First-principles data

DFT (LDA) gives trigonal WSeTe (P3m1, trigonal) a calculated smallest valence-to-conduction band gap at the same k-point of 0.805 eV.
In the lab, SnO2 (P42/mnm) shows a band gap of 3.6 eV (bulk). DFT (PBE) predicts that rutile SnO2 (P42/mnm) has a calculated smallest valence-to-conduction band gap at the same k-point of 1.036 eV.